Calculated properties

r2SCAN+rVV10 run on a shorted capacitor of wurtzite Al0.67Sc0.33N (0001) between Mo(110) electrodes, 8 cation planes thick, ordered alloy with zigzag chains of the rarer cation, bcc Mo strained to fit the film, single domain, with Y in place of all the outermost cations at its top interface, polarized away from the top interface, at the interface that the polarization points away from (remark: not checked against measurements; the film reconstructed here) finished: area-normalised count of contacts from film nitrogen to electrode molybdenum = 25.3 per nm², closest N(film)···Mo(electrode) contact = 1.97 angstrom, average N–Mo contact length (N in the film, Mo in the electrode) = 2.17 angstrom, area-normalised count of contacts from film yttrium to electrode molybdenum = 42.2 per nm², closest Y(film)···Mo(electrode) contact = 2.98 angstrom, average Y–Mo contact length (Y in the film, Mo in the electrode) = 3.52 angstrom